Computed values

Task: estimate the DD-PBE0 on HSE06 geometries result for O on N's site next to a vacancy of N in Si2N2O in Cmc21 (charge -1, spin 1/2, about C1 symmetry, nucleus: Si with 1 O at 1.70 Å, 1 N at 1.88 Å and 2 Si at 2.25 to 2.36 Å, with the most spin).
Answer: net spin on the atom (in its Voronoi cell) 0.339 electrons

Q: What does r2SCAN on HSE06 geometries give for the Hᵢ-Vac_Si complex in 4H-silicon carbide (4H polytype, charge -1, spin 1, on the hexagonal site of Si, about C3v symmetry, nucleus: C with 4 Si at 1.88 to 1.90 Å, 2.97 Å from the atom with the most spin, mean of 3 alike)?
A: The net spin on the atom (in its Voronoi cell) is 0.024 electrons.

Task: estimate the r2SCAN on HSE06 geometries result for the C_Si-Au_Si complex in silicon-I (charge -1, spin 1, about C3v symmetry, nucleus: Si with 4 Si at 2.36 to 2.37 Å, 5.97 Å from the atom with the most spin, mean of 6 alike).
Answer: net spin on the atom (in its Voronoi cell) 0.035 electrons

Task: estimate the PBEsol on HSE06 geometries result for the point defect Y_Si in low quartz (silica) (charge +1, spin 1, about C1 symmetry, nucleus: Y with 7 O at 1.99 to 2.74 Å, part of the defect, 3.24 Å from the atom with the most spin) (remark: a lower, rearranged state exists).
Answer: net spin on the atom (in its Voronoi cell) -0.009 electrons

Q: What does DD-PBE0 on HSE06 geometries give for N on O's site in cubic Y2O3 in Ia-3 (charge +2, spin 1/2, about C1 symmetry, nucleus: Y with 5 O at 2.17 to 2.28 Å and 1 N at 2.55 Å, 2.55 Å from the atom with the most spin, mean of 2 alike)?
A: The net spin on the atom (in its Voronoi cell) is 0.018 electrons.

Task: estimate the r2SCAN on HSE06 geometries result for the point defect N_O in argutite (germania) (charge +2, spin 1/2, about C1 symmetry, nucleus: Ge with 5 O at 1.76 to 2.18 Å and 1 N at 1.86 Å, 1.86 Å from the atom with the most spin) (remark: this charge is never the stable one).
Answer: net spin on the atom (in its Voronoi cell) -0.008 electrons

Task: estimate the r2SCAN on HSE06 geometries result for the Hᵢ-Vac_C complex in C (carbon) in Fd3̄m (charge -1, spin 1, about C3v symmetry, nucleus: C with 4 C at 1.54 to 1.55 Å, 2.44 Å from the atom with the most spin, mean of 6 alike).
Answer: net spin on the atom (in its Voronoi cell) 0.032 electrons

Task: estimate the PBEsol on HSE06 geometries result for the Hᵢ-Mg_Hf complex in monoclinic hafnia (charge 0, spin 1/2, about C1 symmetry, nucleus: Hf with 7 O at 2.04 to 2.27 Å, 2.1 Å from the atom with the most spin) (remark: this charge is never the stable one).
Answer: net spin on the atom (in its Voronoi cell) -0.007 electrons